Within transition-state theory on ωB97M-V//PBE0-D3(BJ), the gas-phase reaction Ga(NEt2) → GaH + EtN=CHMe (remark: not checked against measurements; the saddle lies below the separated products) is found to have a log10 of the high-pressure rate constant in s⁻¹ (200 °C) of -0.9, a log10 of the high-pressure rate constant in s⁻¹ (300 °C) of 1.7 and a log10 of the high-pressure rate constant in s⁻¹ (400 °C) of 3.6.
the gas-phase reaction Mo(OMe)5 → MoH(OMe)4 + HCHO was studied in transition-state theory on r²SCAN-D4//PBE0-D3(BJ) (remark: not checked against measurements; the saddle lies below the separated products), where its log10 of the high-pressure rate constant in s⁻¹ (200 °C) equals -7.9, its log10 of the high-pressure rate constant in s⁻¹ (300 °C) equals -4.2 and its log10 of the high-pressure rate constant in s⁻¹ (400 °C) equals -1.6.